First-principles data

- bare Mo(110), surface Mo atom (bonded to 10 Mo, and to C and Al of the adsorbate; 0.1 Å above the adsorbate-free surface's top heavy atom) beside reacted AlMe2Cl (split into C2H6Al (on Mo) and Cl (on Mo)), coverage 0.89 per nm²: PBEsol ΔSCF on r²SCAN+rVV10 geometries (remark: its lab check passed, but had no case like this; other products may be lower) core-level Mo 3d5/2 binding energy (from the Fermi level, calibrated to one measured line) 227.77 eV, core-level Mo 3d5/2 binding-energy shift (relative to the substrate's own line) -0.13 eV